DFT results

Task: estimate the rev-vdW-DF2 result for an ordered monolayer of the thiol C6HF5S (R-SH → RS* + ½ H2, R = pentafluorophenyl) on bare Al(111) surface (areal density 4.15 nm⁻², 2-molecule supercell).
Answer: average number of molecule–surface bonds 2.5 per molecule and mean d(S_mol–Al_surf) 2.54 angstrom

Q: What does rev-vdW-DF2 give for an ordered monolayer of the phosphonic acid C6H2F5O3P (R-PO(OH)2 → RPO3H* + H*, R = pentafluorophenyl, H* on a surface anion) on bare α-Al2O3(0001) (2.04 molecules per nm², 2 per cell) (remark: protons moved, so the layer isn't quite the equation's product; includes a rearrangement of the surface)?
A: The average number of molecule–surface bonds is 3 per molecule and the mean d(O_mol–Al_surf) is 1.84 angstrom.